According to PBEsol+DMFT, Sr3MnN3 (space group P63/m) has a largest lasting magnetic moment of any d shell in the paramagnetic regime of 1.751 μB, a maximum instantaneous local moment of a d shell of 2.316 μB and a quasiparticle mass renormalisation of 3.151.
According to PBEsol+DMFT, MnFe3P4 (space group Pmm2) has a largest lasting magnetic moment of any d shell in the paramagnetic regime of 0.463 μB, a maximum instantaneous local moment of a d shell of 1.926 μB and a quasiparticle mass renormalisation of 1.391.
According to PBEsol+DMFT, Sc2CoGaGe (space group C2/m) has a largest lasting magnetic moment of any d shell in the paramagnetic regime of 0.159 μB, a maximum instantaneous local moment of a d shell of 1.427 μB and a quasiparticle mass renormalisation of 1.162.
According to PBEsol+DMFT, CrPd6In (space group P4/mmm) (+0.5% uniaxial strain along [100]) has a largest lasting magnetic moment of any d shell in the paramagnetic regime of 4.104 μB and a maximum instantaneous local moment of a d shell of 4.233 μB.